Relaxed structures from a DFT study of AlH3(N(CH3)3) adsorbed on Ru(0001) precovered with 1.3 hfac per nm²

They can include metastable forms and reference structures, such as a clean host or a free molecule. Learned potentials proposed many of the starting structures, and made any amorphous part.

A slab (AlC13F12H14NO4Ru100), relaxed in rev-vdW-DF2 with the first 50 atoms held:
145
Lattice="13.5531 0 0 -6.7765 11.7373 0 0 0 25" pbc="T T F"
Ru 0 1.565 6
Ru 2.711 1.565 6
Ru 5.421 1.565 6
Ru 8.132 1.565 6
Ru 10.842 1.565 6
Ru -1.355 3.912 6
Ru 1.355 3.912 6
Ru 4.066 3.912 6
Ru 6.777 3.912 6
Ru 9.487 3.912 6
Ru -2.711 6.26 6
Ru 0 6.26 6
Ru 2.711 6.26 6
Ru 5.421 6.26 6
Ru 8.132 6.26 6
Ru -4.066 8.607 6
Ru -1.355 8.607 6
Ru 1.355 8.607 6
Ru 4.066 8.607 6
Ru 6.776 8.607 6
Ru -5.421 10.955 6
Ru -2.711 10.955 6
Ru 0 10.955 6
Ru 2.711 10.955 6
Ru 5.421 10.955 6
Ru 1.355 0.782 8.138
Ru 4.066 0.782 8.138
Ru 6.777 0.782 8.138
Ru 9.487 0.782 8.138
Ru 12.198 0.782 8.138
Ru 0 3.13 8.138
Ru 2.711 3.13 8.138
Ru 5.421 3.13 8.138
Ru 8.132 3.13 8.138
Ru 10.843 3.13 8.138
Ru -1.355 5.477 8.138
Ru 1.355 5.477 8.138
Ru 4.066 5.477 8.138
Ru 6.777 5.477 8.138
Ru 9.487 5.477 8.138
Ru -2.711 7.825 8.138
Ru 0 7.825 8.138
Ru 2.711 7.825 8.138
Ru 5.421 7.825 8.138
Ru 8.132 7.825 8.138
Ru -4.066 10.172 8.138
Ru -1.355 10.172 8.138
Ru 1.355 10.172 8.138
Ru 4.066 10.172 8.138
Ru 6.777 10.172 8.138
Ru 4.078 3.893 10.247
Ru 0.004 1.559 10.266
Ru 2.702 1.558 10.284
Ru 5.408 1.553 10.281
Ru 8.137 1.566 10.271
Ru 10.843 1.565 10.284
Ru -1.357 3.922 10.266
Ru 1.372 3.914 10.258
Ru 6.761 3.921 10.282
Ru 9.477 3.925 10.262
Ru -0.011 6.249 10.277
Ru -2.71 6.258 10.282
Ru 2.695 6.265 10.258
Ru 5.435 6.269 10.252
Ru 8.117 6.257 10.288
Ru -4.065 8.608 10.285
Ru -1.352 8.614 10.28
Ru 1.344 8.591 10.268
Ru 4.06 8.604 10.278
Ru 6.792 8.606 10.28
Ru -2.7 10.946 10.293
Ru 5.433 10.943 10.26
Ru -5.425 10.959 10.282
Ru -0.017 10.958 10.255
Ru 2.729 10.963 10.255
Ru 1.387 0.757 12.342
Ru 4.033 0.781 12.334
Ru 6.829 0.796 12.324
Ru 2.73 3.114 12.323
Ru 8.137 3.165 12.311
Ru -1.378 5.49 12.332
Ru 1.358 5.478 12.314
Ru 4.033 5.47 12.291
Ru 9.486 5.509 12.329
Ru -2.743 7.811 12.332
Ru 8.135 7.834 12.334
Ru -4.093 10.184 12.341
Ru 1.385 10.18 12.289
Ru 4.081 10.185 12.314
Ru 6.806 10.154 12.336
Ru 12.217 0.716 12.388
Ru 9.411 0.766 12.374
Ru 5.41 3.126 12.37
Ru 0.071 3.166 12.38
Ru 10.794 3.184 12.377
Ru -0.008 7.815 12.369
Ru 2.779 7.809 12.37
Ru 5.38 7.876 12.35
Ru 6.775 5.48 12.52
Ru -1.357 10.171 12.515
O 8.055 0.478 14.081
H 12.207 0.532 14.098
H 0.268 3.293 14.067
H 10.616 3.251 14.075
O 4.141 7.511 14.079
Al -1.342 2.367 14.234
O 5.714 3.378 14.348
C 4.333 6.116 14.284
C 1.082 10.819 14.29
O -0.265 8.083 14.352
C 6.383 4.532 14.528
C 5.787 5.836 14.496
C -0.958 9.225 14.521
C -0.374 10.537 14.491
H 6.333 6.626 15.027
H -0.928 11.327 15.016
F 8.298 3.237 15.118
F 2.088 5.997 15.136
F -2.898 7.936 15.078
F 3.335 10.578 15.102
C 3.389 5.659 15.393
C 2.008 10.371 15.413
C 7.557 4.329 15.479
C -2.138 9.009 15.463
F 3.412 4.321 15.596
F 8.407 5.384 15.556
F -2.966 10.075 15.566
F 1.874 9.082 15.743
N -1.295 2.489 16.206
H -2.347 4.34 16.229
H -0.562 4.49 16.161
H 0.831 2.496 16.295
H 0.076 0.874 16.388
H 10.165 2.119 16.375
H 11.198 0.665 16.489
C -1.399 3.928 16.598
F 3.702 6.244 16.584
F 1.792 11.105 16.552
C -0.009 1.921 16.707
F 7.117 4.085 16.741
F -1.696 8.725 16.716
C 11.108 1.721 16.773
H -1.364 4.01 17.696
H 0.013 1.973 17.806
H 11.111 1.811 17.87

A slab (AlC13F12H14NO4Ru100), relaxed in rev-vdW-DF2 with the first 50 atoms held:
145
Lattice="13.5531 0 0 -6.7765 11.7373 0 0 0 25" pbc="T T F"
Ru 0 1.565 6
Ru 2.711 1.565 6
Ru 5.421 1.565 6
Ru 8.132 1.565 6
Ru 10.842 1.565 6
Ru -1.355 3.912 6
Ru 1.355 3.912 6
Ru 4.066 3.912 6
Ru 6.777 3.912 6
Ru 9.487 3.912 6
Ru -2.711 6.26 6
Ru 0 6.26 6
Ru 2.711 6.26 6
Ru 5.421 6.26 6
Ru 8.132 6.26 6
Ru -4.066 8.607 6
Ru -1.355 8.607 6
Ru 1.355 8.607 6
Ru 4.066 8.607 6
Ru 6.776 8.607 6
Ru -5.421 10.955 6
Ru -2.711 10.955 6
Ru 0 10.955 6
Ru 2.711 10.955 6
Ru 5.421 10.955 6
Ru 1.355 0.782 8.138
Ru 4.066 0.782 8.138
Ru 6.777 0.782 8.138
Ru 9.487 0.782 8.138
Ru 12.198 0.782 8.138
Ru 0 3.13 8.138
Ru 2.711 3.13 8.138
Ru 5.421 3.13 8.138
Ru 8.132 3.13 8.138
Ru 10.843 3.13 8.138
Ru -1.355 5.477 8.138
Ru 1.355 5.477 8.138
Ru 4.066 5.477 8.138
Ru 6.777 5.477 8.138
Ru 9.487 5.477 8.138
Ru -2.711 7.825 8.138
Ru 0 7.825 8.138
Ru 2.711 7.825 8.138
Ru 5.421 7.825 8.138
Ru 8.132 7.825 8.138
Ru -4.066 10.172 8.138
Ru -1.355 10.172 8.138
Ru 1.355 10.172 8.138
Ru 4.066 10.172 8.138
Ru 6.777 10.172 8.138
Ru 5.423 1.555 10.25
Ru 0.005 1.564 10.266
Ru 2.722 1.567 10.279
Ru 8.13 1.572 10.254
Ru 10.843 1.571 10.258
Ru -1.36 3.91 10.272
Ru 1.356 3.899 10.289
Ru 4.062 3.901 10.272
Ru 6.776 3.921 10.271
Ru 9.476 3.919 10.262
Ru 2.715 6.245 10.26
Ru -2.716 6.262 10.264
Ru -0.005 6.252 10.252
Ru 5.41 6.26 10.282
Ru 8.136 6.27 10.283
Ru -4.07 8.604 10.287
Ru -1.355 8.602 10.28
Ru 1.351 8.612 10.262
Ru 4.064 8.602 10.284
Ru 6.776 8.605 10.289
Ru -5.431 10.947 10.281
Ru -0.005 10.946 10.264
Ru 2.726 10.949 10.273
Ru 5.412 10.938 10.279
Ru -2.715 10.951 10.29
Ru 1.377 0.817 12.346
Ru 6.785 0.818 12.3
Ru -0.029 3.173 12.315
Ru 8.107 3.152 12.32
Ru -1.349 5.493 12.325
Ru 1.302 5.465 12.303
Ru 6.804 5.497 12.329
Ru 9.467 5.504 12.334
Ru -2.74 7.808 12.337
Ru 5.44 7.8 12.339
Ru 8.122 7.826 12.346
Ru -4.071 10.147 12.333
Ru 6.781 10.148 12.331
Ru 4.102 0.748 12.417
Ru 12.274 0.739 12.375
Ru 9.424 0.8 12.364
Ru 5.491 3.112 12.381
Ru 10.83 3.229 12.396
Ru 4.042 5.442 12.365
Ru -0.02 7.796 12.386
Ru 2.724 7.797 12.365
Ru 4.025 10.137 12.369
Ru -1.306 10.167 12.361
Ru 1.351 10.226 12.417
Ru 2.636 3.153 12.467
H 12.484 0.583 14.052
H 9.243 0.755 14.072
O 2.121 1.811 14.108
H 10.803 3.418 14.097
O 3.602 4.221 14.09
O -0.069 9.928 14.138
O 2.785 9.876 14.144
Al 10.885 1.563 14.21
C 4.728 3.43 14.332
C 3.344 1.197 14.365
C 4.571 1.976 14.437
C 1.323 7.915 14.448
C 2.648 8.518 14.374
C 0.027 8.569 14.38
H 1.307 6.933 14.928
H 5.386 1.475 14.962
F 4.923 8.291 15.127
F -2.268 8.39 15.092
F -4.443 10.872 15.104
F 6.012 5.294 15.157
C 3.198 0.133 15.447
C 5.605 4.029 15.426
C 3.619 8.039 15.442
C -0.981 8.097 15.42
F 6.729 3.285 15.644
F -0.92 6.755 15.63
F 3.507 6.724 15.708
F -2.404 11.294 15.772
N 10.982 1.519 16.186
H -0.446 1.662 16.19
H 3.287 11.336 16.246
H 5.072 11.313 16.212
H -1.309 3.228 16.294
H 8.881 1.737 16.419
H 9.799 3.273 16.405
C 10.97 0.09 16.624
F 2.69 0.688 16.587
C 12.244 2.182 16.629
F 4.938 4.081 16.611
F -0.748 8.696 16.619
F 3.392 8.705 16.621
C 9.802 2.232 16.754
H 10.995 0.042 17.723
H 12.312 2.145 17.727
H 9.852 2.21 17.854

A slab (AlC13F12H14NO4Ru100), relaxed in rev-vdW-DF2 with the first 50 atoms held:
145
Lattice="13.5531 0 0 -6.7765 11.7373 0 0 0 25" pbc="T T F"
Ru 0 1.565 6
Ru 2.711 1.565 6
Ru 5.421 1.565 6
Ru 8.132 1.565 6
Ru 10.842 1.565 6
Ru -1.355 3.912 6
Ru 1.355 3.912 6
Ru 4.066 3.912 6
Ru 6.777 3.912 6
Ru 9.487 3.912 6
Ru -2.711 6.26 6
Ru 0 6.26 6
Ru 2.711 6.26 6
Ru 5.421 6.26 6
Ru 8.132 6.26 6
Ru -4.066 8.607 6
Ru -1.355 8.607 6
Ru 1.355 8.607 6
Ru 4.066 8.607 6
Ru 6.776 8.607 6
Ru -5.421 10.955 6
Ru -2.711 10.955 6
Ru 0 10.955 6
Ru 2.711 10.955 6
Ru 5.421 10.955 6
Ru 1.355 0.782 8.138
Ru 4.066 0.782 8.138
Ru 6.777 0.782 8.138
Ru 9.487 0.782 8.138
Ru 12.198 0.782 8.138
Ru 0 3.13 8.138
Ru 2.711 3.13 8.138
Ru 5.421 3.13 8.138
Ru 8.132 3.13 8.138
Ru 10.843 3.13 8.138
Ru -1.355 5.477 8.138
Ru 1.355 5.477 8.138
Ru 4.066 5.477 8.138
Ru 6.777 5.477 8.138
Ru 9.487 5.477 8.138
Ru -2.711 7.825 8.138
Ru 0 7.825 8.138
Ru 2.711 7.825 8.138
Ru 5.421 7.825 8.138
Ru 8.132 7.825 8.138
Ru -4.066 10.172 8.138
Ru -1.355 10.172 8.138
Ru 1.355 10.172 8.138
Ru 4.066 10.172 8.138
Ru 6.777 10.172 8.138
Ru -0.006 1.544 10.271
Ru 2.715 1.563 10.264
Ru 5.429 1.552 10.257
Ru 8.131 1.571 10.256
Ru 10.851 1.566 10.262
Ru -1.375 3.918 10.253
Ru 1.361 3.917 10.271
Ru 4.067 3.892 10.271
Ru 6.772 3.912 10.276
Ru 9.481 3.923 10.268
Ru -2.733 6.264 10.258
Ru -0.005 6.272 10.273
Ru 2.723 6.263 10.292
Ru 5.421 6.266 10.285
Ru 8.135 6.265 10.286
Ru -4.07 8.601 10.289
Ru -1.357 8.604 10.274
Ru 1.362 8.611 10.275
Ru 4.064 8.609 10.268
Ru 6.773 8.603 10.281
Ru -0.005 10.946 10.267
Ru 5.424 10.95 10.277
Ru -5.418 10.957 10.285
Ru -2.72 10.954 10.281
Ru 2.708 10.96 10.256
Ru 12.187 0.748 12.329
Ru 6.821 0.771 12.324
Ru 9.475 0.797 12.311
Ru 0.007 3.108 12.328
Ru 8.111 3.123 12.327
Ru 4.055 5.393 12.341
Ru 1.331 5.472 12.295
Ru 6.805 5.486 12.329
Ru 9.445 5.498 12.335
Ru -2.727 7.849 12.331
Ru 8.12 7.824 12.337
Ru -4.067 10.129 12.336
Ru -1.376 10.176 12.33
Ru 6.807 10.198 12.331
Ru 4.115 0.719 12.416
Ru 1.343 0.798 12.364
Ru 5.487 3.102 12.399
Ru 10.763 3.098 12.406
Ru 2.656 3.158 12.447
Ru -1.382 5.572 12.38
Ru 0.049 7.835 12.35
Ru 2.708 7.75 12.445
Ru 5.394 7.797 12.362
Ru 1.332 10.218 12.412
Ru 4.087 10.229 12.396
H 0.117 2.953 14.014
O 2.175 1.817 14.082
H 10.638 2.999 14.129
O 3.569 4.242 14.105
H -1.393 5.832 14.061
O 1.328 7.958 14.101
O 4.134 8.001 14.086
Al -1.355 3.967 14.217
C 4.71 3.473 14.345
C 4.035 9.367 14.335
C 3.393 1.208 14.36
C 4.604 2.018 14.442
C 1.415 9.327 14.353
C 2.715 9.988 14.423
H 5.43 1.539 14.972
H 2.699 10.941 14.956
F 5.924 5.39 15.14
F 6.299 9.499 15.143
F -4.445 10.946 15.182
F -0.793 9.257 15.274
C 5.572 4.111 15.428
C 5.008 9.808 15.423
C 3.209 0.201 15.487
C 0.467 9.71 15.479
F 4.956 11.153 15.643
F 6.717 3.416 15.655
F 0.409 11.051 15.677
H 1.078 4.203 15.883
F -2.412 11.36 15.866
H 0.204 5.765 15.99
H -0.103 2.115 16.191
N -1.028 4.031 16.17
C 0.269 4.745 16.393
H 11.685 2.103 16.503
H -2.198 5.782 16.452
F 2.694 0.83 16.59
F 4.897 4.156 16.612
F 4.715 9.206 16.606
C -0.928 2.637 16.696
H 10.468 4.24 16.666
F 0.881 9.157 16.659
C -2.135 4.76 16.851
H 0.479 4.788 17.473
H -0.735 2.666 17.779
H -1.943 4.8 17.934

A slab (AlC13F12H14NO4Ru100), relaxed in rev-vdW-DF2 with the first 50 atoms held:
145
Lattice="13.5531 0 0 -6.7765 11.7373 0 0 0 25" pbc="T T F"
Ru 0 1.565 6
Ru 2.711 1.565 6
Ru 5.421 1.565 6
Ru 8.132 1.565 6
Ru 10.842 1.565 6
Ru -1.355 3.912 6
Ru 1.355 3.912 6
Ru 4.066 3.912 6
Ru 6.777 3.912 6
Ru 9.487 3.912 6
Ru -2.711 6.26 6
Ru 0 6.26 6
Ru 2.711 6.26 6
Ru 5.421 6.26 6
Ru 8.132 6.26 6
Ru -4.066 8.607 6
Ru -1.355 8.607 6
Ru 1.355 8.607 6
Ru 4.066 8.607 6
Ru 6.776 8.607 6
Ru -5.421 10.955 6
Ru -2.711 10.955 6
Ru 0 10.955 6
Ru 2.711 10.955 6
Ru 5.421 10.955 6
Ru 1.355 0.782 8.138
Ru 4.066 0.782 8.138
Ru 6.777 0.782 8.138
Ru 9.487 0.782 8.138
Ru 12.198 0.782 8.138
Ru 0 3.13 8.138
Ru 2.711 3.13 8.138
Ru 5.421 3.13 8.138
Ru 8.132 3.13 8.138
Ru 10.843 3.13 8.138
Ru -1.355 5.477 8.138
Ru 1.355 5.477 8.138
Ru 4.066 5.477 8.138
Ru 6.777 5.477 8.138
Ru 9.487 5.477 8.138
Ru -2.711 7.825 8.138
Ru 0 7.825 8.138
Ru 2.711 7.825 8.138
Ru 5.421 7.825 8.138
Ru 8.132 7.825 8.138
Ru -4.066 10.172 8.138
Ru -1.355 10.172 8.138
Ru 1.355 10.172 8.138
Ru 4.066 10.172 8.138
Ru 6.777 10.172 8.138
Ru 5.444 6.264 10.248
Ru -1.332 8.627 10.243
Ru 0.004 1.568 10.288
Ru 2.714 1.559 10.276
Ru 5.426 1.579 10.29
Ru 8.122 1.572 10.265
Ru 10.857 1.567 10.27
Ru -1.357 3.919 10.286
Ru 1.354 3.918 10.272
Ru 4.056 3.908 10.259
Ru 6.789 3.928 10.252
Ru 9.493 3.912 10.275
Ru -2.704 6.267 10.285
Ru -0.001 6.265 10.287
Ru 2.718 6.253 10.288
Ru 8.152 6.264 10.283
Ru -4.068 8.605 10.258
Ru 1.368 8.6 10.281
Ru 4.06 8.594 10.26
Ru 6.775 8.616 10.263
Ru -5.407 10.951 10.285
Ru -2.694 10.956 10.274
Ru 0.011 10.967 10.286
Ru 2.711 10.956 10.262
Ru 5.424 10.964 10.271
Ru 1.304 0.781 12.331
Ru 6.774 0.793 12.327
Ru 12.219 0.796 12.326
Ru -0.05 3.101 12.331
Ru 8.119 3.151 12.325
Ru 10.848 3.159 12.333
Ru -1.337 5.463 12.337
Ru 6.767 5.471 12.305
Ru 0.005 7.798 12.327
Ru 2.704 7.808 12.33
Ru 5.394 7.783 12.31
Ru 6.81 10.131 12.349
Ru -1.343 10.201 12.318
Ru 4.061 0.822 12.357
Ru 9.486 0.883 12.391
Ru 5.457 3.131 12.39
Ru 1.363 5.439 12.371
Ru 4.086 5.498 12.392
Ru 9.481 5.5 12.375
Ru -2.664 7.826 12.372
Ru 8.059 7.796 12.437
Ru 1.3 10.13 12.418
Ru 4.141 10.114 12.377
Ru -4.04 10.174 12.391
Ru 2.622 3.076 12.453
H 4.341 9.924 14.048
H 9.417 1.122 14.069
O 3.613 2.008 14.119
O 2.198 4.468 14.127
O 9.064 6.741 14.114
O 7.598 9.195 14.134
H 1.188 10.071 14.145
Al 2.786 10.989 14.219
C 4.737 2.781 14.369
C 4.635 4.232 14.445
C 3.431 5.051 14.369
C -3.373 7.532 14.354
C -3.514 8.985 14.445
C -4.727 9.782 14.388
H 5.476 4.716 14.949
H -2.677 9.481 14.941
F 1.157 0.197 15.027
F 5.966 0.863 15.146
F 2.395 7.078 15.141
F -2.11 5.647 15.155
C 5.618 2.154 15.436
C 3.337 6.132 15.431
C -2.474 6.928 15.426
C -4.841 10.881 15.436
F 6.776 2.84 15.63
F 4.514 6.789 15.617
F -1.332 7.644 15.605
F -3.648 11.383 15.805
H 11.081 1.112 15.952
H 5.183 11.289 15.952
N 3.071 11.129 16.185
H 3.986 9.216 16.333
C 11.136 0.116 16.411
H 8.671 1.153 16.366
F 4.984 2.107 16.637
F 2.984 5.612 16.637
F -3.111 6.897 16.63
H 2.218 9.227 16.609
F -5.446 10.403 16.562
H 1.006 11.361 16.63
C 8.728 0.151 16.81
C 3.155 9.768 16.79
H 11.315 0.214 17.493
H 8.901 0.237 17.894
H 3.326 9.859 17.874

A slab (AlC13F12H14NO4Ru100), relaxed in rev-vdW-DF2 with the first 50 atoms held:
145
Lattice="13.5531 0 0 -6.7765 11.7373 0 0 0 25" pbc="T T F"
Ru 0 1.565 6
Ru 2.711 1.565 6
Ru 5.421 1.565 6
Ru 8.132 1.565 6
Ru 10.842 1.565 6
Ru -1.355 3.912 6
Ru 1.355 3.912 6
Ru 4.066 3.912 6
Ru 6.777 3.912 6
Ru 9.487 3.912 6
Ru -2.711 6.26 6
Ru 0 6.26 6
Ru 2.711 6.26 6
Ru 5.421 6.26 6
Ru 8.132 6.26 6
Ru -4.066 8.607 6
Ru -1.355 8.607 6
Ru 1.355 8.607 6
Ru 4.066 8.607 6
Ru 6.776 8.607 6
Ru -5.421 10.955 6
Ru -2.711 10.955 6
Ru 0 10.955 6
Ru 2.711 10.955 6
Ru 5.421 10.955 6
Ru 1.355 0.782 8.138
Ru 4.066 0.782 8.138
Ru 6.777 0.782 8.138
Ru 9.487 0.782 8.138
Ru 12.198 0.782 8.138
Ru 0 3.13 8.138
Ru 2.711 3.13 8.138
Ru 5.421 3.13 8.138
Ru 8.132 3.13 8.138
Ru 10.843 3.13 8.138
Ru -1.355 5.477 8.138
Ru 1.355 5.477 8.138
Ru 4.066 5.477 8.138
Ru 6.777 5.477 8.138
Ru 9.487 5.477 8.138
Ru -2.711 7.825 8.138
Ru 0 7.825 8.138
Ru 2.711 7.825 8.138
Ru 5.421 7.825 8.138
Ru 8.132 7.825 8.138
Ru -4.066 10.172 8.138
Ru -1.355 10.172 8.138
Ru 1.355 10.172 8.138
Ru 4.066 10.172 8.138
Ru 6.777 10.172 8.138
Ru -0.001 1.556 10.281
Ru 2.711 1.569 10.289
Ru 5.412 1.556 10.276
Ru 8.136 1.573 10.277
Ru 10.833 1.571 10.271
Ru -1.349 3.909 10.275
Ru 1.362 3.91 10.285
Ru 4.06 3.912 10.286
Ru 6.768 3.913 10.28
Ru 9.481 3.919 10.255
Ru -0.006 6.247 10.261
Ru -2.7 6.25 10.252
Ru 2.712 6.251 10.272
Ru 5.425 6.264 10.287
Ru 8.119 6.255 10.263
Ru -4.064 8.617 10.264
Ru -1.352 8.608 10.257
Ru 1.36 8.608 10.271
Ru 4.08 8.595 10.278
Ru 6.771 8.591 10.255
Ru -5.41 10.967 10.261
Ru -2.73 10.951 10.28
Ru 0.004 10.957 10.274
Ru 2.705 10.96 10.294
Ru 5.403 10.962 10.257
Ru 1.353 0.803 12.335
Ru 4.045 0.8 12.333
Ru 6.822 0.786 12.347
Ru 0.03 3.131 12.331
Ru 2.709 3.125 12.348
Ru 5.387 3.134 12.332
Ru -1.351 5.44 12.324
Ru 1.357 5.44 12.33
Ru 4.066 5.447 12.337
Ru 6.787 5.475 12.339
Ru 9.479 5.49 12.309
Ru 2.714 7.781 12.317
Ru 8.168 7.841 12.334
Ru 1.344 10.138 12.31
Ru 4.067 10.116 12.346
Ru 6.78 10.197 12.296
Ru 12.157 0.78 12.358
Ru 8.105 3.193 12.415
Ru 10.857 3.204 12.386
Ru -2.736 7.764 12.364
Ru 0.073 7.768 12.388
Ru -4.132 10.138 12.388
Ru -1.359 10.255 12.377
Ru 9.469 0.713 12.457
Ru 5.42 7.801 12.514
O 8.053 0.944 14.11
O 10.876 0.997 14.074
H -2.858 7.618 14.072
H 0.212 7.637 14.085
O -5.089 9.083 14.088
H -1.403 10.521 14.051
Al -1.341 8.643 14.212
C 10.764 2.36 14.333
C 7.154 9.599 14.299
O 4.091 9.74 14.334
C 8.14 2.311 14.359
C 9.438 2.968 14.435
C 6.194 8.468 14.496
C 4.765 8.592 14.527
H 9.426 3.925 14.962
H 6.608 7.6 15.025
F 5.868 2.402 15.149
F 2.704 7.519 15.116
F -0.531 2.486 15.159
F -5.436 11.603 15.215
C 7.154 2.734 15.441
C 11.731 2.799 15.428
C 4.019 7.665 15.481
C 7.225 10.594 15.45
F -1.872 4.148 15.641
F 4.548 6.426 15.58
F 7.184 4.068 15.679
F 6.044 11.152 15.75
N -1.32 8.757 16.183
H -2.623 10.44 16.21
H -0.186 10.562 16.173
H -3.448 8.858 16.261
H 0.787 9.062 16.276
H -2.107 6.796 16.421
H -0.319 6.894 16.417
F 7.444 2.111 16.62
F 11.425 2.207 16.611
C -2.582 9.424 16.627
C -0.133 9.557 16.615
F 7.674 9.972 16.596
F 3.998 8.195 16.734
C -1.242 7.383 16.758
H -2.604 9.476 17.726
H -0.126 9.638 17.713
H -1.244 7.442 17.858

A slab (AlC13F12H14NO4Ru100), relaxed in rev-vdW-DF2 with the first 50 atoms held:
145
Lattice="13.5531 0 0 -6.7765 11.7373 0 0 0 30" pbc="T T F"
Ru 0 1.565 6
Ru 2.711 1.565 6
Ru 5.421 1.565 6
Ru 8.132 1.565 6
Ru 10.842 1.565 6
Ru -1.355 3.912 6
Ru 1.355 3.912 6
Ru 4.066 3.912 6
Ru 6.777 3.912 6
Ru 9.487 3.912 6
Ru -2.711 6.26 6
Ru 0 6.26 6
Ru 2.711 6.26 6
Ru 5.421 6.26 6
Ru 8.132 6.26 6
Ru -4.066 8.607 6
Ru -1.355 8.607 6
Ru 1.355 8.607 6
Ru 4.066 8.607 6
Ru 6.776 8.607 6
Ru -5.421 10.955 6
Ru -2.711 10.955 6
Ru 0 10.955 6
Ru 2.711 10.955 6
Ru 5.421 10.955 6
Ru 1.355 0.782 8.138
Ru 4.066 0.782 8.138
Ru 6.777 0.782 8.138
Ru 9.487 0.782 8.138
Ru 12.198 0.782 8.138
Ru 0 3.13 8.138
Ru 2.711 3.13 8.138
Ru 5.421 3.13 8.138
Ru 8.132 3.13 8.138
Ru 10.843 3.13 8.138
Ru -1.355 5.477 8.138
Ru 1.355 5.477 8.138
Ru 4.066 5.477 8.138
Ru 6.777 5.477 8.138
Ru 9.487 5.477 8.138
Ru -2.711 7.825 8.138
Ru 0 7.825 8.138
Ru 2.711 7.825 8.138
Ru 5.421 7.825 8.138
Ru 8.132 7.825 8.138
Ru -4.066 10.172 8.138
Ru -1.355 10.172 8.138
Ru 1.355 10.172 8.138
Ru 4.066 10.172 8.138
Ru 6.777 10.172 8.138
Ru 5.413 1.562 10.246
Ru 10.84 1.545 10.285
Ru 0 1.557 10.275
Ru 2.706 1.568 10.266
Ru 8.132 1.573 10.27
Ru -1.346 3.913 10.279
Ru 1.367 3.915 10.282
Ru 4.065 3.917 10.271
Ru 6.775 3.909 10.266
Ru 9.479 3.918 10.282
Ru -2.695 6.266 10.265
Ru 0.001 6.259 10.273
Ru 2.707 6.258 10.29
Ru 5.424 6.263 10.279
Ru 8.124 6.259 10.282
Ru -4.071 8.605 10.272
Ru -1.347 8.62 10.256
Ru 1.361 8.599 10.285
Ru 4.075 8.611 10.286
Ru 6.769 8.611 10.284
Ru -5.423 10.949 10.274
Ru 5.427 10.949 10.271
Ru -2.716 10.952 10.263
Ru 0.013 10.956 10.265
Ru 2.717 10.958 10.286
Ru 1.357 0.775 12.334
Ru 4.031 0.763 12.315
Ru 12.213 0.768 12.34
Ru 0.013 3.062 12.325
Ru 2.711 3.11 12.334
Ru 10.897 3.087 12.307
Ru 4.04 5.487 12.335
Ru 9.567 5.507 12.332
Ru 2.753 7.849 12.339
Ru 5.43 7.817 12.336
Ru 8.111 7.843 12.337
Ru 1.364 10.148 12.333
Ru -4.062 10.179 12.332
Ru -1.362 10.213 12.318
Ru 4.069 10.175 12.339
Ru 6.782 10.17 12.341
Ru 6.744 0.746 12.386
Ru 9.486 0.805 12.371
Ru 5.362 3.117 12.392
Ru 8.196 3.166 12.442
Ru -1.349 5.397 12.444
Ru 1.348 5.444 12.366
Ru 6.814 5.46 12.352
Ru -2.719 7.891 12.381
Ru 0.024 7.886 12.42
O 8.663 1.859 14.082
O 7.266 4.288 14.082
O 0.048 5.61 14.061
O -2.759 5.669 14.084
C 7.431 1.265 14.335
C 6.127 3.534 14.332
C -2.643 7.035 14.329
C 6.222 2.083 14.421
C -0.023 6.967 14.352
C -1.314 7.637 14.444
H 5.397 1.605 14.952
F 4.795 5.428 14.994
F 8.621 7.222 15.035
H -1.292 8.586 14.984
F 2.255 7.009 15.122
F 1.8 11.11 15.233
C 7.548 0.223 15.441
C 5.223 4.185 15.378
C -3.641 7.497 15.391
C 0.972 7.322 15.455
F 4.117 3.444 15.621
F -3.561 8.835 15.608
F -0.368 11.223 15.566
F 0.943 8.638 15.757
F 5.877 4.349 16.545
F 7.762 0.814 16.645
F 0.684 6.637 16.586
F -3.419 6.877 16.565
H -1.935 11.421 17.93
H -0.027 9.84 18.009
H -1.2 8.481 18.142
H -3.051 10.016 18.056
C -2.476 10.757 18.626
C -0.609 9.215 18.706
H -3.167 11.35 19.238
H 0.075 8.677 19.375
N -1.523 10.053 19.515
H -0.166 11.697 19.617
H -3.322 7.895 19.738
C -0.74 11.04 20.293
Al -2.581 8.839 20.814
H -1.425 11.645 20.9
H -0.05 10.507 20.959
H -1.364 8.192 21.641
H -3.482 9.946 21.554
